According to DFT-r2SCAN, V_O with 2 added H near the a-ZrO₂/a-SiO₂ interface (0.3 Å into the amorphous ZrO2 from interface 1) (remark: one site in one model; not checked against measurements) has a binding energy (positive if bound) relative to 2 separate atoms of interstitial H 4.0 Å into the amorphous SiO₂, Fermi level at the CBM of amorphous ZrO₂ of 1.78 eV.